Relaxed structures from a DFT study of B on Ga's site next to B on Ga's site in GaN (P63mc)

They can include metastable forms, forms that only their symmetry keeps from distorting, and reference structures, such as a clean host or a free molecule. Many lattices were held, and may come from another functional. Learned potentials proposed many of the starting structures, and made any amorphous part.

A supercell with the defect (2 B, 34 Ga and 36 N atoms, charge +1, net moment 1 μB), relaxed in r2SCAN:
72
Lattice="-7.9599 2.7574 5.1846 7.9599 -2.7574 5.1846 4.7759 8.2721 5.1846" pbc="T T T"
N -0.038 1.843 1.967
Ga 1.568 0.93 2.558
Ga -1.64 0.955 2.638
N 6.328 -1.816 4.48
N 1.557 0.917 4.521
N 4.771 0.938 4.496
N -1.772 1.042 4.634
N -3.171 3.388 4.626
N 0.015 3.681 4.551
N 3.236 3.715 4.571
Ga 4.742 -0.902 5.121
B -3.104 1.84 5.182
Ga 3.179 1.841 5.192
Ga -0.03 1.854 5.199
Ga 6.366 1.852 5.182
Ga -1.613 4.531 5.192
Ga 1.61 4.598 5.197
Ga 4.841 4.66 5.219
Ga 3.163 7.412 5.199
N -3.177 1.85 6.842
N 6.272 7.402 6.831
N 4.783 -0.916 7.06
N -4.784 4.585 7.149
N -1.58 4.599 7.142
N 1.607 4.583 7.15
N 7.962 4.594 7.127
N 0.016 7.377 7.125
N 0.017 1.82 7.157
N 3.168 1.789 7.186
N 6.344 1.833 7.15
N 4.774 4.596 7.159
N 3.17 7.388 7.153
Ga 7.952 6.479 7.576
Ga -1.628 0.936 7.698
Ga -3.176 3.655 7.713
Ga 4.758 6.441 7.745
Ga 1.572 0.852 7.829
Ga 4.777 0.862 7.818
Ga 7.957 0.93 7.781
Ga 3.189 3.641 7.795
Ga 0.011 3.671 7.782
Ga 6.367 3.673 7.787
Ga 9.57 3.677 7.775
Ga -4.762 6.434 7.793
Ga -1.576 6.449 7.766
Ga 1.596 6.424 7.772
Ga 0.067 9.212 7.787
N 7.936 6.457 9.58
N 6.353 3.641 9.744
N 0.01 3.654 9.74
N 9.58 3.684 9.732
N 1.636 6.385 9.728
N -1.542 6.488 9.73
N 4.765 6.451 9.705
N 0.519 9.201 9.74
N 3.197 3.541 9.756
N 1.507 0.639 9.857
N -2.986 9.382 9.857
Ga 7.954 4.613 10.329
Ga 6.375 7.345 10.349
Ga 3.183 1.652 10.401
Ga -0.063 1.829 10.384
Ga 1.623 4.539 10.382
Ga 4.759 4.579 10.381
Ga 0.083 7.35 10.377
Ga 3.17 7.387 10.375
B -2.031 10.353 10.538
N 1.599 4.59 12.334
N 3.215 7.347 12.335
N 6.417 7.323 12.32
N 4.78 4.63 12.358
Ga 4.827 6.475 13.011

A supercell with the defect (2 B, 34 Ga and 36 N atoms, charge +1, net moment 1 μB), relaxed in HSE06:
72
Lattice="-7.9599 2.7574 5.1846 7.9599 -2.7574 5.1846 4.7759 8.2721 5.1846" pbc="T T T"
N -0.04 1.845 1.969
Ga 1.566 0.934 2.557
Ga -1.641 0.956 2.639
N 6.327 -1.815 4.48
N 1.557 0.918 4.52
N 4.771 0.937 4.496
N -1.768 1.043 4.636
N -3.169 3.387 4.627
N 0.016 3.682 4.552
N 3.235 3.716 4.572
Ga 4.743 -0.901 5.12
B -3.094 1.84 5.182
Ga 3.179 1.842 5.19
Ga -0.03 1.855 5.198
Ga 6.365 1.851 5.181
Ga -1.61 4.53 5.193
Ga 1.61 4.599 5.197
Ga 4.841 4.659 5.221
Ga 3.16 7.416 5.2
N -3.175 1.849 6.841
N 6.267 7.405 6.832
N 4.784 -0.915 7.059
N -1.58 4.598 7.143
N 7.962 4.594 7.128
N 0.015 7.375 7.125
N 0.018 1.82 7.158
N 3.168 1.789 7.187
N 6.344 1.834 7.151
N -4.784 4.584 7.15
N 1.607 4.583 7.151
N 4.773 4.596 7.16
N 3.167 7.389 7.155
Ga 7.954 6.477 7.574
Ga -1.625 0.935 7.697
Ga -3.176 3.656 7.711
Ga 4.754 6.441 7.743
Ga 1.573 0.851 7.826
Ga 4.777 0.861 7.816
Ga 7.956 0.932 7.782
Ga 3.188 3.64 7.796
Ga 0.011 3.67 7.782
Ga 6.366 3.673 7.787
Ga 9.571 3.677 7.776
Ga -4.761 6.435 7.792
Ga -1.576 6.449 7.766
Ga 1.596 6.423 7.772
Ga 0.07 9.211 7.775
N 7.936 6.458 9.582
N 6.352 3.641 9.744
N 0.009 3.653 9.741
N 9.58 3.685 9.733
N 1.636 6.384 9.73
N -1.543 6.489 9.732
N 4.764 6.452 9.705
N 0.531 9.194 9.736
N 3.196 3.541 9.757
N 1.504 0.64 9.859
N -2.99 9.384 9.859
Ga 7.954 4.611 10.327
Ga 6.373 7.346 10.346
Ga 3.184 1.649 10.404
Ga -0.066 1.83 10.386
Ga 1.623 4.538 10.382
Ga 4.759 4.579 10.38
Ga 0.083 7.341 10.38
Ga 3.169 7.386 10.375
B -2.04 10.358 10.541
N 1.599 4.59 12.335
N 3.214 7.347 12.336
N 6.417 7.323 12.321
N 4.781 4.63 12.358
Ga 4.828 6.475 13.007

A supercell with the defect (2 B, 34 Ga and 36 N atoms, charge +1, net moment 1 μB), relaxed in PBEsol:
72
Lattice="-7.9599 2.7574 5.1846 7.9599 -2.7574 5.1846 4.7759 8.2721 5.1846" pbc="T T T"
N -0.04 1.842 1.968
Ga 1.568 0.93 2.558
Ga -1.642 0.954 2.638
N 6.328 -1.816 4.479
N 1.555 0.915 4.52
N 4.771 0.938 4.496
N 0.013 3.68 4.55
N -1.78 1.041 4.632
N -3.173 3.387 4.627
N 3.235 3.714 4.57
Ga 4.741 -0.902 5.123
B -3.119 1.839 5.181
Ga 3.18 1.841 5.193
Ga -0.028 1.855 5.201
Ga 6.367 1.854 5.182
Ga -1.616 4.53 5.192
Ga 1.61 4.597 5.197
Ga 4.843 4.659 5.218
Ga 3.165 7.412 5.198
N -3.178 1.85 6.84
N 6.271 7.403 6.831
N 4.783 -0.915 7.06
N -4.785 4.585 7.149
N -1.581 4.598 7.142
N 1.606 4.583 7.149
N 7.963 4.594 7.126
N 0.016 7.378 7.127
N 0.017 1.82 7.156
N 3.167 1.79 7.186
N 6.344 1.833 7.15
N 4.774 4.595 7.159
N 3.171 7.388 7.152
Ga 7.953 6.478 7.577
Ga -1.63 0.936 7.697
Ga -3.177 3.655 7.713
Ga 4.76 6.44 7.745
Ga 1.573 0.851 7.83
Ga 4.776 0.863 7.819
Ga 7.956 0.93 7.781
Ga 3.189 3.642 7.796
Ga 0.01 3.671 7.782
Ga 6.369 3.674 7.786
Ga 9.57 3.678 7.774
Ga -4.761 6.434 7.792
Ga -1.575 6.449 7.767
Ga 1.596 6.425 7.772
Ga 0.072 9.212 7.807
N 7.937 6.456 9.581
N 6.354 3.641 9.743
N 0.009 3.653 9.739
N 9.581 3.683 9.732
N 1.639 6.383 9.727
N -1.538 6.49 9.73
N 4.766 6.451 9.705
N 0.514 9.206 9.745
N 3.197 3.543 9.755
N 1.507 0.642 9.855
N -2.985 9.379 9.854
Ga 7.955 4.613 10.332
Ga 3.182 1.652 10.4
Ga -0.064 1.828 10.384
Ga 1.622 4.539 10.382
Ga 4.76 4.578 10.381
Ga 6.377 7.343 10.352
Ga 0.088 7.367 10.372
Ga 3.171 7.385 10.374
B -2.021 10.348 10.533
N 1.598 4.59 12.334
N 3.215 7.346 12.334
N 6.421 7.321 12.321
N 4.78 4.63 12.357
Ga 4.829 6.474 13.011

A supercell with the defect (2 B, 34 Ga and 36 N atoms, charge +1, net moment 1 μB), relaxed in RPBE:
72
Lattice="-7.9599 2.7574 5.1846 7.9599 -2.7574 5.1846 4.7759 8.2721 5.1846" pbc="T T T"
N -0.039 1.839 1.968
Ga 1.569 0.925 2.557
Ga -1.644 0.954 2.641
N 6.329 -1.817 4.476
N 1.553 0.915 4.52
N 4.771 0.938 4.496
N 0.013 3.68 4.55
N -1.789 1.046 4.636
N -3.173 3.382 4.629
N 3.237 3.715 4.572
Ga 4.74 -0.904 5.122
B -3.119 1.844 5.185
Ga 3.178 1.841 5.194
Ga -0.032 1.853 5.199
Ga 6.367 1.853 5.181
Ga -1.618 4.529 5.191
Ga 1.61 4.597 5.197
Ga 4.844 4.66 5.218
Ga 3.171 7.41 5.197
N -3.178 1.852 6.833
N 6.28 7.398 6.823
N 4.78 -0.916 7.059
N -4.785 4.585 7.149
N -1.581 4.599 7.143
N 7.962 4.594 7.128
N 0.016 7.382 7.127
N 0.018 1.819 7.156
N 3.167 1.789 7.187
N 6.342 1.833 7.151
N 1.607 4.584 7.15
N 4.774 4.595 7.16
N 3.174 7.388 7.152
Ga 7.953 6.481 7.572
Ga -1.632 0.938 7.695
Ga -3.177 3.653 7.713
Ga 4.764 6.441 7.744
Ga 1.572 0.851 7.832
Ga 4.776 0.863 7.821
Ga 7.956 0.93 7.78
Ga 3.189 3.642 7.796
Ga 0.01 3.671 7.782
Ga 6.369 3.674 7.788
Ga 9.57 3.678 7.774
Ga -4.762 6.433 7.793
Ga -1.575 6.45 7.765
Ga 1.596 6.426 7.771
Ga 0.065 9.216 7.809
N 7.936 6.457 9.574
N 6.354 3.641 9.746
N 0.011 3.651 9.74
N 9.583 3.683 9.733
N 1.637 6.385 9.728
N -1.539 6.489 9.729
N 4.765 6.453 9.705
N 3.198 3.538 9.756
N 0.499 9.219 9.755
N 1.514 0.632 9.854
N -2.972 9.376 9.853
Ga 7.956 4.616 10.331
Ga 3.183 1.648 10.399
Ga -0.06 1.824 10.383
Ga 1.623 4.539 10.381
Ga 4.758 4.58 10.381
Ga 6.378 7.342 10.352
Ga 0.082 7.367 10.374
Ga 3.17 7.389 10.374
B -2.014 10.344 10.531
N 1.599 4.59 12.334
N 3.216 7.346 12.335
N 6.419 7.322 12.319
N 4.779 4.631 12.358
Ga 4.829 6.474 13.013
